Sc3Ga2Al2N7 (space group R3m), +2.4% uniaxial strain along [11-20], other dimensions held; r2SCAN0; calculated band gap 2.76 eV
Ge$_{4}$O$_{7}$S (space group R3); DFT (r2SCAN); energy of formation -1.22 eV/atom
Zn4S2SeTe (space group Pm), -0.8% biaxial strain in the (001) plane; hybrid DFT (HSE06); volume 22.7 Å³/atom
Se$_{3}$V$_{2}$ (space group P$\bar{3}$1c); DFT (PBEsol) (remark: doubtful: it relaxed to a cell whose proportions differ from the given one's by over 8%); energy of formation -0.72 eV/atom
Mo$_{3}$Ta$_{3}$W$_{2}$ (space group Imm2); DFT (r2SCAN); volume 16.5 Å³/atom
Cd$_{2}$Nb$_{2}$O$_{7}$ (space group C2/m); RS-DDH; calculated band gap 5.54 eV
AsIr$_{2}$LaSi (space group I4mm); rMS-RPBEl; energy of formation -0.87 eV/atom
MoTlOF2 (space group Imma), C2/m order; DFT (r2SCAN); density of states within about 0.4 eV of the Fermi level 0.482 states/eV per atom